Simulation summary

rev-vdW-DF2 predicts that Ta((CH3)3CN)(NH2) adsorbed on N-terminated ε-TaN(10-11) has a closest Ta(ads)–N(surf) contact of 2.21 angstrom, a minimum Ta-Ta bond length between adsorbate and surface of 2.77 angstrom, a closest N(ads)–Ta(surf) contact of 2.02 angstrom, a longest C-C bond length in the adsorbate of 1.54 angstrom, a longest tantalum-nitrogen bond length in the adsorbate of 2.17 angstrom and an internal C-N bond length of the adsorbate of 1.47 angstrom.